crystal, space group, system, functional, remark, result
LaAlGe₂, Cmcm, "(001) slab, 4.7 Å thick layer", DFT (PBEsol), -, work function 4.04 eV
φ-AgIn₂, I4/mcm, "Cd-on-Ag substitution (Cd_Ag), with 12.5% cadmium", DFT (r2SCAN), "doubtful: the k-mesh, or the interpolation on it, may be too coarse", lattice constant a 6.974 Å; lattice constant c 5.605 Å
ordered CuIn₀.₅Ga₀.₅S₂, I-42m, "Pb-on-Cu substitution (Pb_Cu), 1 out of 8", DFT (r2SCAN), -, calculated widest gap near the Fermi level 0.511 eV; calculated gap between filled and empty levels 0.000 eV
U₂Co₂In, P4/mbm, "La-on-U substitution (La_U), 1 out of 12", hybrid DFT (HSE06), -, density of states within about 0.4 eV of the Fermi level 0.662 states/eV per atom